With scalar-relativistic LDA, we obtain for an isolated neutral Os–Ir atom pair (lowest state found, classical two-body scattering using the repulsive portion of V(R), COM collision energy) (remark: not checked against measurements) a diffusion cross section at 100 eV of 5.12 Å², a diffusion cross section at 300 eV of 3.59 Å², a diffusion cross section at 1000 eV of 2.20 Å² and a diffusion cross section at 3000 eV of 1.30 Å².